Ba2SrY3Ag3Sn3 (Imm2), +2% biaxial strain in the (100) plane, other dimensions held
functional: SevenNet-l3i5 (machine-learned potential)
strain energy per atom: 4.793 meV per atom
mean in-plane normal stress in the tension-positive convention: 1.190 GPa

Ti₄IrCo (P4/mmm, no. 123), shear strain of +2.4% between the [100] and [001] directions
functional: PBEsol+DMFT
maximum PM-phase persistent d-shell moment: 0.248 μ_B
largest instantaneous d-shell magnetic moment: 1.648 μ_B
effective mass enhancement: 1.266